DFT results

gas-phase reaction Ir(iPr-amd)(CO)2 → Ir(CO)2 + iPr-amd, iPr-amd: N,N'-diisopropylacetamidinato by a collision-limit estimate on ωB97M-V//PBE0-D3(BJ) (remark: not checked against measurements; unsure, as CCSD(T) disagrees; spin-orbit coupling is treated only roughly) => log10 of an upper bound on the high-pressure rate constant in s⁻¹ (200 °C) -26.1, log10 of an upper bound on the high-pressure rate constant in s⁻¹ (300 °C) -18.1, log10 of an upper bound on the high-pressure rate constant in s⁻¹ (400 °C) -12.5